DFT results

Compound  System  Theory  Remark  a_iso (1H, atom with the most spin, q = 0) [MHz]
H interstitial near where pseudomorphic Al0.25Ga0.75N meets the (0001) face of GaN  2.7 Å into the GaN from interface 1, the Ga face, (0001), of GaN against Al0.25Ga0.75N, bonded to 1 Ga + 1 N at charge +1, bonded to 3 Ga at charge -1  HSE06 hybrid DFT  one site in one model; this method missed its lab check  1198.6
hydrogen interstitial close to the amorphous SiO2/amorphous InGaZnO4 interface  depth of 6.0 Å in amorphous SiO2 from interface 2, 1 O neighbor(s) in charge state +1, 1 Si neighbor(s) in charge state -1  HSE06 hybrid DFT  one site in one model; this method missed its lab check  1465.4
hydrogen interstitial close to the amorphous Al2O3/amorphous In3GaZn2O8 interface  distance to interface 2 = 0.5 Å, in a-Al2O3, CN(O) = 1 at q = +1, CN(In) = 1 and CN(Zn) = 1 at q = -1  HSE06 hybrid DFT  one site in one model; this method missed its lab check  875.5
interstitial H near the interface of amorphous Al2O3 on amorphous InGa3Zn2O8  1.4 Å into the amorphous InGa3Zn2O8 from interface 2, bonded to 1 O at charge +1, bonded to 2 Ga at charge -1  HSE06 hybrid DFT  one site in one model; this method missed its lab check  1357.0
interstitial H near the interface of amorphous HfO2 on amorphous In2O3  5.4 Å into the amorphous HfO2 from interface 2, bonded to 1 O at charge +1, bonded to 2 Hf at charge -1  HSE06 hybrid DFT  one site in one model; this method missed its lab check  1035.5
interstitial H defect in the near-interface region of model 2 of the SiO2/Si(001) stack  depth of 5.3 Å in amorphous SiO2 from interface 1, 1 O neighbor(s) in charge state +1, 1 Si neighbor(s) in charge state -1  HSE06 hybrid DFT  one site in one model; this method missed its lab check  1460.8
interstitial H near the interface of nitrided SiO2 on 4H-SiC(11-20)  depth of 3.8 Å in amorphous SiO2 from interface 2, 1 N neighbor(s) in charge state +1, 1 Si neighbor(s) in charge state -1  HSE06 hybrid DFT  one site in one model; this method missed its lab check  1459.5
interstitial H near the interface of SiO2 on Si0.75Ge0.25(001) strained to Si  5.4 Å into the amorphous SiO2 from interface 1, bonded to 1 O at charge +1, bonded to 1 Si at charge -1  HSE06 hybrid DFT  one site in one model; this method missed its lab check  1455.5